| Formula | Space group | Case | Theory | Remark | Result |
|---|---|---|---|---|---|
| zirconium dioxide | Pca21 | F on the O site (F(O)) (3-fold site), 1 out of 16 | SevenNet-0 (machine-learned potential) | - | ΔE_sub 0.14 eV |
| ordered Ta0.5Nb0.5C(10-10) surface | R-3m | slab thickness = 5.4 Å | DFT-PBEsol | - | surface energy per unit area 3.60 J m⁻² |
| WTeSe | Pm | 2D form, 2 layers thick | DFT-PBE | doubtful | work function 4.33 eV |
| ordered In0.75Ga0.25N(11-20) surface | R3m | slab thickness = 3.4 Å | DFT-HSE06 | - | calculated bandgap 2.21 eV |
| TaW2N3(10-10) surface | P-62m | slab thickness = 12.9 Å | DFT-PBE | doubtful: it includes the strain energy of another functional's geometry | surface energy per unit area 1.96 J m⁻² |
| rutile hafnia(001) surface | - | slab thickness = 9.6 Å | vdW-DF-C09 | doubtful: it includes the strain energy of another functional's geometry | surface energy per unit area 2.11 J m⁻² |
| h-magnesia | P63/mmc | neutral O vacancy (V(O)), 32-atom supercell, O-rich conditions | SevenNet-0 (machine-learned potential) | - | formation energy E_f 6.33 eV |
| ordered Ge0.5SiSn0.5C | P3m1 | N on the C site (N(C)) (next to 4 Si), 1 out of 8 | LAK | - | D(E) averaged from about 0.4 eV below to about 0.4 eV above E_F 0.088 states/eV per atom |
| ReAg2Cl6 | R-3 | neutral Ag vacancy, 36-atom cell | DFT-PBEsol | not the ground state | total magnetic moment per cell 11 μB; largest on-site spin moment 2.305 μB |
| rutile-type palladium(II) fluoride(100) surface | P42/mnm | slab thickness = 4.8 Å | vdW-DF-cx | - | work function 6.51 eV |
| Pt2Si | I4/mmm | (100) surface, 11.9 Å film | DFT-PBEsol | - | calculated bandgap 0.00 eV |
| ordered W0.8Mo0.2 | Fmmm | - | DFT-PBE | - | volume 16.1 A^3/atom |
| Si3GeSn2 | P3m1 | - | MACE-MPA-0 (machine-learned potential) | - | Voigt–Reuss–Hill shear modulus 26.40 GPa; Young's modulus (Voigt–Reuss–Hill average) 70.03 GPa; c11 101.3 GPa; c12 47.37 GPa; c13 46.64 GPa; c33 124.4 GPa |
| WMo2 | P-3m1 | Cr on the W site (Cr(W)), x_Cr = 25% | rev-vdW-DF2 | - | D(E) averaged from about 0.4 eV below to about 0.4 eV above E_F 0.675 states/eV per atom |
| Sn2PtS3Se3 | Cm | 2D form, 2 layers thick | optB88-vdW | - | calculated E_g^dir 1.022 eV |
| ordered Sn0.5Ge0.5O2 | P2/c | neutral O vacancy (V(O)) (next to 2 Ge and 1 Sn), 24-atom simulation cell, with respect to the elemental phases | SevenNet-l3i5+D3(BJ) (machine-learned potential) | - | formation energy E_f 3.85 eV |